DFT results

When F on O's site in amorphous In-Ga-Zn oxide (In:Ga:Zn = 3:2:1) (at an O site originally bonded to Ga at 1.87 Å, Zn at 2.04 Å, Zn at 2.09 Å, In at 2.10 Å, Fermi level at the conduction band minimum, against ½F2 and ½O2) is calculated with HSE06 (relaxed in HSE06) (remark: a learned potential made the glass; not checked against measurements; one site in one model), the formation energy (charge +1) is -0.51 eV and the formation energy (charge -1) is 1.38 eV.
When CCN(ads) on Rh(111) is calculated with RPBE//rev-vdW-DF2 (remark: the same calculation in rev-vdW-DF2 missed its lab check), the formation energy (against CH4(g), NH3(g) and H2(g)) is 4.28 eV.
When substitutional N at the O site in amorphous In2O3 (O site, host d(O–In) = 2.12, 2.13, 2.26, 2.36 Å, E_F = E_CBM, μ = ½E(N2) and ½E(O2)) is calculated with DFT-r2SCAN (remark: a learned potential made the glass; not checked against measurements, and a related check on crystals missed; one site in one model), the formation energy (charge +1) is 5.09 eV and the formation energy (charge -1) is 4.47 eV.
When interstitial O in amorphous In-Ga oxide (In:Ga = 3:1) (at a site where it rests at charge 0 as a peroxide ion, with O bonded to In at 2.16 Å, In at 2.25 Å, In at 2.45 Å, and O bonded to Ga at 2.01 Å, In at 2.10 Å, Fermi level at the conduction band minimum, against ½O2) is calculated with HISS (remark: a learned potential made the glass; not checked against measurements, and a related check on crystals missed; a single hole may be bound too weakly; one site in one model; a lower form of another sort isn't counted), the formation energy (charge -1) is 0.64 eV.
When F on O's site in amorphous InGaZnO4 of low density (4.75 g/cm³) (at an O site originally bonded to Ga at 1.88 Å, In at 2.10 Å, In at 2.22 Å, Zn at 2.47 Å, Fermi level at the conduction band minimum, against ½F2 and ½O2) is calculated with HSE06 (relaxed in HSE06) (remark: a learned potential made the glass; not checked against measurements; one site in one model; may include the glass's own relaxation), the formation energy (charge +1) is -0.50 eV and the formation energy (charge -1) is 0.15 eV.
We ran DFT-r2SCAN on a-In-Ga-O (In:Ga = 1:2) containing an O_i defect (Fermi level at the CBM, chemical potential set by ½O2, site forming a peroxide-type O–O dimer in the 0 charge state, with Ga neighbors at 1.88 and 2.12 Å from one atom and 2.00 and 2.01 Å from the other) (remark: a learned potential made the glass; not checked against measurements, and a related check on crystals missed; one site in one model; includes a lasting rearrangement of the glass) and found that its formation energy (charge -2) is -1.77 eV.
When CCHC on the (0001) surface of ruthenium precovered with 9.8 oxygen atoms per nm² (surface cell area 1.02 nm²) is calculated with optB88-vdW//rev-vdW-DF2 (remark: the same calculation in rev-vdW-DF2 missed its lab check on clean surfaces), the formation energy (against CH4(g) and H2(g)) is 4.59 eV and the change in adsorption energy from the clean surface (positive if weaker) is 1.17 eV.
We ran HSE06 (relaxed in HSE06) on one F atom replacing one O atom in amorphous Ga-Zn oxide (Ga:Zn atomic ratio 1:1) (O site originally coordinated by two Ga (1.92, 1.96 Å) and two Zn (2.00, 2.21 Å), Fermi level at the CBM, relative to ½F2 and ½O2) (remark: a learned potential made the glass; not checked against measurements; one site in one model) and found that its formation energy (charge +1) is -0.19 eV.
We ran RPBE//rev-vdW-DF2 on Ru(cyclo[C(CHCH3)CHCHCHCH])(EtCp) adsorbed on Ru/Si-terminated CsCl-type RuSi(110) (remark: the same calculation in rev-vdW-DF2 missed its lab check) and found that its formation energy (against Ru(s), CH4(g) and H2(g)) is 18.24 eV.
When CH3C(N)NC(CH2)CH2O(ads) on Cu(111) is calculated with optB88-vdW//rev-vdW-DF2 (remark: the same calculation in rev-vdW-DF2 missed its lab check), the formation energy (against CH4(g), H2O(g), NH3(g) and H2(g)) is 6.69 eV.
When RuH2* on Al-terminated RuAl(100) is calculated with rev-vdW-DF2 (remark: this method missed its lab check), the formation energy (against Ru(s) and H2(g)) is 0.10 eV.
When H_i near the a-HfO2/a-Al2O3 interface (on the a-HfO2 side, 2.3 Å from interface 2, bonds: 1 O at charge +1, 2 Hf at charge -1, Fermi level at the valence band maximum of a-HfO2, chemical potential from H2 molecules) is calculated with DFT-HSE06 (remark: one site in one model; the H stays a proton, with its electrons on the stack's own atoms; not checked against measurements), the formation energy (charge 0) is 1.57 eV.
When Al(CH3)3Br* on Al-terminated Al3Ta(110) is calculated with optB88-vdW//rev-vdW-DF2 (remark: the same calculation in rev-vdW-DF2 missed its lab check), the formation energy (against Al(s), HBr(g), CH4(g) and H2(g)) is -0.80 eV.
We ran DD-PBE0 on one added water molecule (whole or as two hydroxyls) in amorphous Ga-Zn oxide (Ga:Zn = 5:1) (at a site beside a void where it rests at charge 0 as two hydroxyls, with O bonded to Ga at 1.91 Å, Zn at 2.08 Å, and O bonded to Ga at 1.95 Å, Zn at 2.08 Å, Ga at 2.09 Å, Fermi level at the conduction band minimum, against water vapour) (remark: a learned potential made the glass; not checked against measurements, and a related check on crystals missed; without dispersion; one site in one model) and found that its formation energy (charge 0) is -0.55 eV.
When one F atom replacing one O atom in amorphous In-Ga oxide (In:Ga atomic ratio 1:5) (O site originally coordinated by three Ga at 1.83, 1.95 and 1.95 Å, Fermi level at the CBM, relative to ½F2 and ½O2) is calculated with DD-PBE0 (remark: a learned potential made the glass; not checked against measurements; one site in one model), the formation energy (charge +1) is -0.07 eV and the formation energy (charge -1) is 0.30 eV.
When CCCCC on Si-terminated RhSi(011) in the MnP structure, indexed with b < a < c is calculated with rev-vdW-DF2 (remark: this method missed its lab check), the formation energy (against CH4(g) and H2(g)) is 10.21 eV.
We ran optB88-vdW//rev-vdW-DF2 on atomic C adsorbate/tetragonal MoSi2(112) (Si-terminated) (remark: the same calculation in rev-vdW-DF2 missed its lab check; the surface itself rearranges) and found that its formation energy (against CH4(g) and H2(g)) is 2.21 eV.
When CH3CH2CHC adsorbed on Si-terminated tetragonal WSi2(112) is calculated with optB88-vdW//rev-vdW-DF2 (remark: the same calculation in rev-vdW-DF2 missed its lab check), the formation energy (against CH4(g) and H2(g)) is 3.11 eV.
When the O-site N dopant in amorphous InGaZnO (In/Ga/Zn = 2/1/3) (at an O site originally bonded to In at 2.05 Å, Zn at 2.16 Å, In at 2.28 Å, In at 2.29 Å, Fermi level at the conduction band minimum, against ½N2 and ½O2) is calculated with DFT-r2SCAN (remark: a learned potential made the glass; not checked against measurements, and a related check on crystals missed; a single hole may be bound too weakly; one site in one model), the formation energy (charge 0) is 4.72 eV.
When interstitial H near the interface of Si4O5N2 on Si(001) (1.3 Å into the Si from interface 1, bonded to 1 Si at charge +1, bonded to 1 Si at charge -1, Fermi level at the VBM of Si, against H2 molecules) is calculated with DFT-HSE06 (remark: one site in one model; a lower state of another sort isn't counted; not checked against measurements), the formation energy (charge 0) is 1.12 eV.
We ran DFT-HSE06 on a Si vacancy near the interface of SiO2 on Si(001) (model 3) (4.8 Å into the Si from interface 2, at a site bonded to 4 Si, Fermi level at the VBM of Si, against Si) (remark: one site in one model; a nearby site is lower; a lower state of another sort isn't counted; not checked against measurements) and found that its formation energy (charge 0) is 3.38 eV.
We ran DFT-r2SCAN on a Si vacancy near the interface of HfO2 on Si(001) (3.1 Å into the Si from interface 1, the upper (001) face of Si against HfO2, at a site bonded to 4 Si, Fermi level at the VBM of Si, against Si) (remark: one site in one model; includes a wider rearrangement of the stack; not checked against measurements) and found that its formation energy (charge 0) is 3.39 eV.
When N on O's site in amorphous In-Ga-Zn oxide (In:Ga:Zn = 4:1:1) (at an O site originally bonded to In at 2.07 Å, In at 2.10 Å, In at 2.23 Å, Fermi level at the conduction band minimum, against ½N2 and ½O2) is calculated with DFT-r2SCAN (remark: a learned potential made the glass; not checked against measurements, and a related check on crystals missed; a single hole may be bound too weakly; one site in one model), the formation energy (charge 0) is 4.69 eV.
We ran optB88-vdW//rev-vdW-DF2 on atomic Al adsorbed on Al-terminated θ-CuAl2(001) precovered with 15.7 Al per nm² (surface cell area 1.46 nm²) (remark: the same calculation in rev-vdW-DF2 missed its lab check on clean surfaces; the surface itself rearranges) and found that its formation energy (against Al(s)) is 0.14 eV and its change in adsorption energy from the clean surface (positive if weaker) is 0.14 eV.
When one Cl atom replacing one O atom in amorphous In-Ga oxide (In:Ga atomic ratio 1:1) (O site originally coordinated by three Ga at 1.85, 1.88 and 2.04 Å, Fermi level at the CBM, relative to ½Cl2 and ½O2) is calculated with DFT-r2SCAN (remark: a learned potential made the glass; not checked against measurements; one site in one model; the ion has left its site, so it's more like an interstitial near a neutral vacancy; includes a lasting rearrangement of the glass), the formation energy (charge -1) is 4.00 eV.
When one N atom replacing one O atom in amorphous In-Zn oxide (In:Zn atomic ratio 5:1) (O site originally coordinated by two Zn (1.86, 1.98 Å) and one In (2.04 Å), Fermi level at the CBM, referenced to ½N2 and ½O2) is calculated with HISS (remark: a learned potential made the glass; not checked against measurements, and a related check on crystals missed; one site in one model), the formation energy (charge +1) is 5.30 eV and the formation energy (charge -1) is 4.62 eV.
We ran optB88-vdW//rev-vdW-DF2 on acac adsorbed on Al/Rh-terminated RhAl(110) (acac: acetylacetonate) (remark: the same calculation in rev-vdW-DF2 missed its lab check) and found that its formation energy (against CH4(g), H2O(g) and H2(g)) is 3.85 eV.
We ran rev-vdW-DF2 on Ti(N(CH3)2) adsorbed on Si-terminated C49-TiSi2(021) (axes a < c < b) (remark: this method missed its lab check) and found that its formation energy (against Ti(s), CH4(g), NH3(g) and H2(g)) is -0.04 eV.
When a Si vacancy near the interface of SiO2 on 4H-SiC(11-20) (0.7 Å into the 4H-SiC from interface 2, at a site bonded to 3 C + 1 O, Fermi level at the VBM of 4H-SiC, against Si) is calculated with DFT-r2SCAN (remark: one site in one model; the defect moves or rebonds away from this site; includes a wider rearrangement of the stack; not checked against measurements), the formation energy (charge +1) is 2.06 eV.
When Mo(CH3C(CH2)(CH3)N)((CH3)3CN)(N(CH3)2)2 adsorbed on Mo(110) is calculated with r²SCAN+rVV10//rev-vdW-DF2 (remark: the same calculation in rev-vdW-DF2 missed its lab check; some starts fell apart, so it may be short-lived), the formation energy (against Mo(s), CH4(g), NH3(g) and H2(g)) is 7.03 eV.
When H_ad on the Co/Si-terminated (100) facet of CoSi is calculated with optB88-vdW//rev-vdW-DF2 (remark: the same calculation in rev-vdW-DF2 missed its lab check), the formation energy (against H2(g)) is -0.19 eV.
When N adatom on Ir(111) already carrying 7.8 NH species/nm² (surface cell area 1.03 nm²) is calculated with r²SCAN+rVV10//rev-vdW-DF2 (remark: the same calculation in rev-vdW-DF2 missed its lab check on clean surfaces), the formation energy (against NH3(g) and H2(g)) is 1.48 eV and the change in adsorption energy from the clean surface (positive if weaker) is 0.96 eV.